## NbCu₂ (space group Immm, no. 71)
RPA@r2SCAN results
remark: doubtful: it includes the strain energy of another functional's geometry
ΔHf: 0.13 eV/atom

## C₁₄H₈N₂ (space group P2₁, no. 4), at 1.5 GPa
r2SCAN+D3(BJ) results
remark: doubtful: this method may have relaxed the cell to another structure than the given one
calculated minimum direct band gap: 2.700 eV

## 15R-ZnS (space group R3m), +0.75% shear strain between [1-100] and [11-20]
PBEsol results
harmonic average of the effective mass of holes over crystal directions: 0.435 m0
strain-induced change in total energy: 0.117 meV per atom
σ_shear: 0.253 GPa
experiment: unstrained ZnS (phase not stated): hole mass 0.59 m_e

## SrBiSeS (space group R3m)
r2SCAN results
density of electronic states g(E) within roughly 0.2 eV on either side of the Fermi level: 0.513 states/eV per atom
avg. Fermi velocity vF: 4.048 10⁵ m/s

## SrSnO3 (space group Imma), +2% biaxial strain in the (100) plane, other dimensions held
r2SCAN results
median of the optical transition energies: 8.910 eV
strain-induced change in total energy: 11.88 meV per atom
avg. in-plane stress (+ = tension): 7.221 GPa

## Sn₂ZrGe₃Se₁₂ (space group P1, no. 1)
MACE-MPA-0 (machine-learned potential) results
V/N: 30.5 A^3/atom

## Co₅GaC₂ (space group Immm, no. 71), +0.5% biaxial strain in the (001) plane
PBEsol+DMFT results
largest paramagnetic-state d-shell local moment at long times: 0.473 μ_B
maximum equal-time d-shell moment: 1.519 μ_B
quasiparticle mass renormalisation: 1.556

## Na2CdGeS4 (space group I-42m)
r2SCAN results
ΔHf: -0.91 eV/atom

## Zr₂HfRh₃ (space group Immm, no. 71)
PET-OMat-S (machine-learned potential) results
minimum optical phonon frequency ω_min at the Γ point (imaginary modes negative): 85.19 1/cm

## Y₂ZrIr₃ (space group P4/mmm, no. 123)
r2SCAN results
bulk modulus: 154 GPa

## ZrScFe₇ (space group Cm, no. 8)
MACE-MPA-0 (machine-learned potential) results
ΔHf: -0.14 eV/atom

## Cr₄WC₄N (space group R-3m, no. 166)
SevenNet-0 (machine-learned potential) results
ΔHf: -0.04 eV/atom

## NaBaCdSb (space group F-43m)
HSE06 results
bulk modulus: 25 GPa

## BaSrMg₄O₆ (space group C2/m, no. 12)
PBEsol results
harmonic average of the effective mass of holes over crystal directions: 0.864 m0

## YSc₂Al₂N₅ (space group C2/m, no. 12)
r2SCAN results
a-axis lattice constant: 5.422 Å
lattice parameter b: 15.74 Å
unit-cell edge length c: 5.415 Å
ρ_calc: 4.610 g/cm3
⟨dNN⟩: 2.135 Å
cell angle beta (conventional cell): 109.2 °

## TiNbMo₆ (space group P4/mmm, no. 123), +1.5% shear strain between [110] and [001]
MACE-MPA-0 (machine-learned potential) results
strain-induced change in total energy: 0.760 meV per atom
σ_shear: 1.013 GPa

## Ti3Sn (space group Pm-3m), +1.6% biaxial strain in the (001) plane
WC results
avg. Fermi velocity vF: 1.798 10⁵ m/s

## Hg4PbSe2Te3 (space group R3m)
GAM results
ΔHf: -0.10 eV/atom

## Cu₈Al₃ (space group C2/m, no. 12)
r2SCAN results
density of electronic states g(E) within roughly 0.4 eV on either side of the Fermi level: 0.262 states/eV per atom

## CdPb₄SeTe₄ (space group Imm2, no. 44)
r2SCAN results
Hill shear modulus: 18.82 GPa
Young's modulus (Voigt–Reuss–Hill average): 46.74 GPa
Poisson's ratio (Voigt–Reuss–Hill average): 0.242
vL (polycrystal): 2.703 km s⁻¹
polycrystalline transverse sound velocity: 1.577 km s⁻¹

## Rh6Pt (space group C2/m)
r2SCAN results
calculated band gap: 0.00 eV

## C₂H₆Te₆ (space group P2₁/c, no. 14)
r2SCAN+D3(BJ) results
ρ_calc: 4.397 g/cm3
⟨dNN⟩: 1.688 Å
a-axis lattice constant: 10.18 Å
lattice parameter b: 3.703 Å
unit-cell edge length c: 16.29 Å
cell angle beta (conventional cell): 101.7 °

## Ba₂ScTaO₆ (space group P4/mmm, no. 123)
SevenNet-0 (machine-learned potential) results
ΔHf: -3.18 eV/atom

## VRu₂TiN₄ (space group P3m1, no. 156)
WC results
remark: doubtful: it includes the strain energy of another functional's geometry
ΔHf: -0.69 eV/atom